{"formula": "surface reaction CH2CC(O)O* + O* ⟶ CHCC(O)O* + OH* on the Ir(100) slab", "xc": "r²SCAN+rVV10//rev-vdW-DF2", "remark": "the same calculation in rev-vdW-DF2 missed its lab check", "activation barrier from the separately adsorbed reactants [eV]": 1.07}
{"formula": "reaction Rh(cod)(Cp)* + O* → Rh(cod)* + cyclo[CH(O)CHCHCHCH]* on Rh(100)", "case": "cod: 1,5-cyclooctadiene", "xc": "rev-vdW-DF2", "remark": "this method missed its lab check; the path may rise further; the barrier may be too low, as DFT didn't follow the whole path; only an estimate, as no saddle converged", "activation barrier from the separately adsorbed reactants [eV]": 0.60}